First-principles data

AlLa<sub>2</sub>LuO<sub>6</sub> in C2/m
functional: DFT (LDA)
formation energy: -3.78 eV per atom

Te<sub>2</sub>W in Pmn2<sub>1</sub>, +1.5% shear deformation between [010] and [100]
functional: vdW-DF-cx
DOS near E<sub>F</sub> (about ±0.4 eV): 0.297 states/eV per atom

NNb in Fm-3m
functional: PBEsol+SOC
remark: doubtful
average electron speed at the Fermi level: 8.220 10⁵ m/s

cubic CaF<sub>2</sub>, +1.5% uniaxial strain parallel to [110]
functional: PBE+D3(BJ)
wavenumber of the lowest-lying optical phonon at the Brillouin zone centre (negative if imaginary): 231.7 cm-1

LaNaO<sub>6</sub>Ti<sub>2</sub> in P4/mmm
functional: DFT-PBEsol
cell parameter a: 3.851 angstrom
lattice constant c: 7.793 angstrom
crystal density: 5.082 g/cm3
average nearest-neighbor distance: 2.077 angstrom

CuF<sub>2</sub>Na in P4/mmm
functional: DFT (LDA)
formation energy: -2.00 eV per atom

GeBiSbTe4 in P2/m, +3% biaxial strain in the (100) plane
functional: DFT-PBE
volume per atom: 32.0 A^3/atom

Co<sub>3</sub>Cu<sub>2</sub>Fe<sub>2</sub>Pr<sub>2</sub> in R-3m
functional: DFT-PBE
cell parameter a: 5.101 angstrom
lattice constant c: 37.58 angstrom

Ba<sub>2</sub>BeO<sub>3</sub> in Cmce
functional: DFT-PBEsol
remark: doubtful
reciprocal of the direction-averaged inverse hole effective mass: 1.465 m₀

GaIn<sub>3</sub>Se<sub>3</sub>Te in P3m1, biaxially strained by +1.2% in the (0001) plane
functional: PET-OMat-S+D3(BJ) (machine-learned potential)
strain energy per atom: 2.027 meV atom⁻¹
half-trace of the in-plane stress tensor (compression negative): 0.904 GPa

In<sub>2</sub>O<sub>2</sub>Te in I4/mmm
functional: DFT-PBEsol
DOS near E<sub>F</sub> (about ±0.2 eV): 0.202 states/eV per atom

Al<sub>2</sub>AsP in P3m1, +2% uniaxial strain parallel to [0001]
functional: RPBE
calculated lowest direct band-gap energy E<sub>dir</sub>: 1.928 eV